Formula  Space group  Case  Theory  Remark  Result
BaCo4Rh4Sn8Sr3  I4mm  -  DFT-PBEsol  -  DOS near E_F (about ±0.4 eV) 0.767 states/eV per atom; maximum phonon frequency at Γ (simulation cell) 238.2 1/cm; excess enthalpy over a mechanical mixture of P4/nmm BaRhCoSn2 and P4/nmm SrRhCoSn2 1.194 meV per atom
FeNiPt2  C2/m  -  DFT-PBEsol  -  DOS near E_F (about ±0.4 eV) 0.962 states/eV per atom; spin polarization near the Fermi level -50.59 %; isotropic shear modulus μ (Hill approximation) 105.6 GPa; Young's modulus (Voigt–Reuss–Hill average) 276.6 GPa; largest single-site spin moment (m_max) 3.177 μB; polycrystalline Poisson's ratio ν (Hill average) 0.309
HfIr3Y2  P4/mmm  substitutional Ag impurity at the Ir site (AgIr) (12-fold site), site fraction 1/27  DFT-r2SCAN  doubtful  DOS near E_F (about ±0.4 eV) 0.421 states/eV per atom
Sc2ZrAl5  I4/mmm  -  DFT-r2SCAN  -  DOS near E_F (about ±0.4 eV) 0.477 states/eV per atom
CrPdPtRh  P4mm  substitutional Mn impurity at the Cr site (MnCr), site fraction 1/8  DFT-r2SCAN  -  DOS near E_F (about ±0.4 eV) 0.812 states/eV per atom; spin polarization near the Fermi level 0.61 %; total magnetization of the cell 0.533 μB; largest single-site spin moment (m_max) 3.648 μB
Al4InLa2Zn3  P-4m2  neutral In antisite on the La site (InLa), calculated in a cell of 30 atoms  DFT-HSE06  -  DOS near E_F (about ±0.4 eV) 0.249 states/eV per atom
BiMgPt6  P4/mmm  substitutional Co impurity at the Pt site (CoPt) (next to 4 Mg and 8 Pt), site fraction 1/24  DFT-PBEsol  -  DOS near E_F (about ±0.4 eV) 0.549 states/eV per atom; spin polarization near the Fermi level -14.88 %; total magnetization of the cell 2.698 μB; largest single-site spin moment (m_max) 1.810 μB
Ag7Au2Sn3  Amm2  substitutional Ga impurity at the Sn site (GaSn) (next to 6 Ag and 6 Sn), site fraction 1/9  DFT-HSE06  -  DOS near E_F (about ±0.4 eV) 0.262 states/eV per atom
ScMnRh6  Pmmm  -  DFT-r2SCAN  -  DOS near E_F (about ±0.4 eV) 0.984 states/eV per atom; largest single-site spin moment (m_max) 3.862 μB
Al3Mn2Si2  Cm  neutral native Si interstitial (Si(i)), calculated in a cell of 35 atoms  DFT-PBEsol  doubtful: a label or description may not fit the structure that was computed  DOS near E_F (about ±0.4 eV) 0.348 states/eV per atom; total magnetization of the cell 0.000 μB; largest single-site spin moment (m_max) 0.000 μB
Al9BaNi2  P6/mmm  -  DFT-HSE06  -  DOS near E_F (about ±0.4 eV) 0.286 states/eV per atom
FePt3  P63/mmc  neutral H interstitial, 24-atom cell  DFT-r2SCAN  -  DOS near E_F (about ±0.4 eV) 0.714 states/eV per atom; spin polarization near the Fermi level -28.89 %; total magnetization of the cell 29.62 μB; largest single-site spin moment (m_max) 3.579 μB
Ca2Fe2O4BrCl  Cm  -  DFT-PBEsol  -  DOS near E_F (about ±0.4 eV) 0.409 states/eV per atom; spin polarization near the Fermi level -46.25 %; largest single-site spin moment (m_max) 3.279 μB; excess enthalpy over a mechanical mixture of C2/m CaFeO2Cl and C2/m CaFeO2Br 3.781 meV per atom
MnNi3Sn8  P422  -  DFT-PBEsol  -  DOS near E_F (about ±0.4 eV) 0.557 states/eV per atom; spin polarization near the Fermi level -18.22 %; largest single-site spin moment (m_max) 2.424 μB; excess enthalpy over a mechanical mixture of I4/mcm NiSn2 and I4/mcm MnSn2 15.93 meV per atom
DyFe4Cu3O12  Im-3  -  DFT-HSE06  doubtful: the run may have ended in a false, metastable or unconverged electronic or spin state  DOS near E_F (about ±0.4 eV) 0.227 states/eV per atom; spin polarization near the Fermi level -100 %; largest single-site spin moment (m_max) 4.938 μB
Hf3TaNb3C7  Cm  -  rev-vdW-DF2  -  DOS near E_F (about ±0.4 eV) 0.281 states/eV per atom
Au4BiPd3  I4/mmm  -  HISS  -  DOS near E_F (about ±0.4 eV) 0.304 states/eV per atom
PtSnTi6  Pm-3  -  r²SCAN+SOC  -  DOS near E_F (about ±0.4 eV) 1.061 states/eV per atom
BIn5N3P3  P3m1  substitutional Mg impurity at the In site (MgIn) (site 4 of 5), x_Mg = 5%  DFT-HSE06  -  DOS near E_F (about ±0.4 eV) 0.057 states/eV per atom
CoTi5  P6_3/mmc  neutral Co monovacancy (VCo), calculated in a cell of 36 atoms  DFT-PBEsol  doubtful: the average over energy may be far from the value at the Fermi level itself, and can even change the other way  DOS near E_F (about ±0.4 eV) 1.276 states/eV per atom
AlY4Zn3  R-3m  -  HSE12  -  DOS near E_F (about ±0.4 eV) 0.517 states/eV per atom
AsGa4InSb4  R3m  -  r²SCAN+SOC  -  DOS near E_F (about ±0.4 eV) 0.038 states/eV per atom
Cu2Al3  P-3m1  Ge substituting for Al (6-fold site), 1 in 18  HSE12s  -  DOS near E_F (about ±0.4 eV) 0.237 states/eV per atom
Sc5Te3  P-31m  Lu substituting for Sc (5-fold site), 1 in 30  optB88-vdW  -  DOS near E_F (about ±0.4 eV) 0.907 states/eV per atom